Computed values

With PBE0-D3(BJ)//ωB97X-D3(BJ), we obtain for the gas-phase ion-pair formation e⁻ + HfBr(NMe2)3 → HfBr(NMe2)2⁺ + NMe2⁻ + e⁻ (remark: not checked against measurements) a reaction threshold energy from thermochemistry at 0 K of 9.63 eV.
With PBE0-D3(BJ)//ωB97X-D3(BJ), we obtain for the gas-phase dissociative ionization e⁻ + MoCpH(CO) → MoCp(CO)⁺ + H + 2 e⁻ (remark: not checked against measurements) a reaction threshold energy from thermochemistry at 0 K of 9.00 eV.
Calculations on the polar dissociation of an isolated WF₅ molecule to WF₄⁺ and F⁻ by electron impact with ωB97M-V//ωB97X-D3(BJ) (remark: not checked against measurements) yield a reaction threshold energy from thermochemistry at 0 K of 10.32 eV.
Calculations on the gas-phase dissociative ionization e⁻ + Sn(allyl)Me3 → Sn(allyl)Me2 + CH3⁺ + 2 e⁻ with B2GP-PLYP-D3(BJ)//ωB97X-D3(BJ) (remark: not checked against measurements) yield a reaction threshold energy from thermochemistry at 0 K of 12.65 eV.
With r2SCAN-D4//ωB97X-D3(BJ), we obtain for the reaction Ir(PF₃)₂(g) + e⁻ → Ir(PF₃)(g) + PF₃⁻(g) (remark: not checked against measurements) a reaction threshold energy from thermochemistry at 0 K of 1.94 eV.
Calculations on the polar dissociation of an isolated RuF₂Cl molecule to RuFCl⁺ and F⁻ by electron impact with CCSD(T)//ωB97X-D3(BJ) (remark: not checked against measurements) yield a reaction threshold energy from thermochemistry at 0 K of 10.14 eV.
With PBE0-D3(BJ)//ωB97X-D3(BJ), we obtain for the gas-phase dissociative electron attachment e⁻ + Et2O → CH3CH2OCH2⁻ + CH3 (parent molecule: diethyl ether) (remark: not checked against measurements) a reaction threshold energy from thermochemistry at 0 K of 3.83 eV.
With PBE0-D3(BJ)//ωB97X-D3(BJ), we obtain for the gas-phase dissociative ionization e⁻ + CFClBrI → CClBrI⁺ + F + 2 e⁻ a reaction threshold energy from thermochemistry at 0 K of 11.99 eV.